DFT results

Calculations on Ge$_{3}$Si$_{3}$N$_{8}$ (P$\bar{6}$) with PBE0@PBE yield a calculated energy gap of 5.1 eV.

With PET-OMat-S (machine-learned potential), we obtain for Sc$_{2}$BiTiO$_{6}$ (R3) an elastic tensor component C$_{44}$ of 48.99 GPa.

Calculations on AlIn$_{3}$N$_{4}$ (Pm) (uniaxially strained by -1% along [100]) with DFT (r2SCAN) yield an average electron effective mass of 0.11 m_0.

With DFT (LDA), we obtain for InScS3 (P63/mmc) a volume of 22 Å^3/atom.

With DFT-PBEsol, we obtain for SnFeBa$_{2}$O$_{6}$ (P4/mmm) an enthalpy of formation of -2.1 eV per atom.

With DFT-PBE, we obtain for TiWC (Pna2$_{1}$) (biaxial ε$_{∥}$ = +1.5%, (001) plane) a D(E) averaged from about 0.4 eV below to about 0.4 eV above E$_{F}$ of 0.457 states/eV per atom, a strain energy per atom of 8.144 meV/atom and an average in-plane normal stress (+ tensile, − compressive) of 6.885 GPa.

Calculations on Ag4FCl3 (P4/mmm) (-1% biaxial strain in the (110) plane) with SevenNet-0 (machine-learned potential) yield a strain energy per atom of 0.236 meV/atom and an average in-plane normal stress (+ tensile, − compressive) of -0.188 GPa.

Calculations on nickel tantalate (P$\bar{1}$) (biaxial ε$_{∥}$ = +2%, (001) plane) with DFT-PBE yield a magnetization M of 0.2 Bohr magnetons per atom.